amorphous InGaZnO4 (cooled at 270 K/ps), O atom (bonded to 2 In and 1 Ga at 1.86 to 2.26 Å), defect-free, quenched sample 5 by LAK on r2SCAN geometries (remark: such values missed their lab check; a learned potential made the glass) => ¹⁷O C_Q 5.04 MHz